Calculated properties

HSE06@PBE predicts that the ordered GaP0.8As0.2(010) surface (space group Cm) (7.8-Å-thick slab) has a CBM depth below vacuum of 3.86 eV. PBE gives the ordered AlP0.25As0.75(010) surface (space group Cm) (4.0-Å-thick slab) a CBM depth below vacuum of 3.72 eV. r2SCAN gives a nanosheet of CdGeBr2Cl4 a CBM depth below vacuum of 5.05 eV. r2SCAN predicts that the Ga2InP2As(010) surface (space group Imm2) (18.0-Å-thick slab) has a CBM depth below vacuum of 4.35 eV. LDA predicts that the Ag3AuS2(0001) surface (space group R32) (11.0-Å-thick slab) has a CBM depth below vacuum of 5.14 eV. PBE predicts that the β-silicon nitride(0001) surface (7.3-Å-thick slab) has a CBM depth below vacuum of 3.82 eV. As measured, Si3N4 (amorphous) has an electron affinity of 2.1 eV. PBE+D3(BJ) gives the (100) surface of RbGeCl3 (space group P21/m) (16.4 Å film) a CBM depth below vacuum of 1.91 eV. HSE03 gives the ordered Cd0.5Zn0.5O(11-20) surface (space group P3m1) (5.1-Å-thick slab) a CBM depth below vacuum of 4.19 eV. r2SCAN gives the (001) face of calcium iodide (CaI2) (space group Pnnm) (6.8-Å-thick slab) a CBM depth below vacuum of 2.17 eV. PBE+D3(BJ) predicts that the hexagonal lutetium(III) oxide(0001) surface (17.2-Å-thick slab) has a CBM depth below vacuum of 2.72 eV. In experiments on Lu2O3 (Ia-3), the electron affinity is 2 eV. LDA predicts that the (110) surface of rutile HfO2 (space group P42/mnm) (10.1 Å film) has a CBM depth below vacuum of 4.57 eV. In the lab, HfO2 (phase not stated) shows an electron affinity of 2.7 eV. PBE gives the ferroelectric LN(11-20) surface (7.8-Å-thick slab) a CBM depth below vacuum of 4.13 eV. Experimentally, LiNbO3 (R3c) has an electron affinity of 1.5 eV. r2SCAN gives the alpha-germanium monotelluride(11-20) surface (8.4-Å-thick slab) a CBM depth below vacuum of 4.08 eV. Experiment gives GeTe (R3m) an electron affinity of 4.2 eV (2e+20 carriers per cm³, from Al-Al2O3-GeTe junction, tunnelling). HSE06@PBE predicts that the InGaS3(11-20) surface (space group R3c) (9.5-Å-thick slab) has a CBM depth below vacuum of 5.16 eV. PBE+D3(BJ) predicts that a nanosheet of ordered TiNCl0.5Br0.5 (space group Pmm2) (1L) (remark: doubtful) has a CBM depth below vacuum of 5.53 eV. PBEsol gives the (11-20) face of zinc silicon nitride (ZnSiN2) (space group P3m1) (7.6-Å-thick slab) a CBM depth below vacuum of 4.13 eV.